DFT results

Formula & Space group & System & Method & Result \\
\hline
Pt11Ge6 & P-4m2 & (116) surface & DFT (r2SCAN) & specific surface energy 1.11 J m-2 \\
ferroelectric LiTaO3 & R3c & - & hybrid DFT (HSE06) & magnetic moment per atom 0.00 μB/atom \\
hexagonal Mg2Ni & P6222 & - & DFT (r2SCAN) & magnetic moment per atom 0.00 μB/atom \\
Zn2SnSiN4 & Pna21 & (110) surface & r2SCAN+rVV10 & specific surface energy 1.77 J m-2 \\